r2SCAN+D3(BJ) gives V4O9N (P1) (middle pair) a closest separation of the N atom pair of 1.273 Å.